Q: What does DFT (PBE) give for perovskite BaZrS$_{3}$ ((010) plane strained biaxially by -3%)?
A: The energy difference ΔE with respect to the unstrained lattice is 18.31 meV/atom and the average in-plane stress (tensile positive) is -3.578 GPa.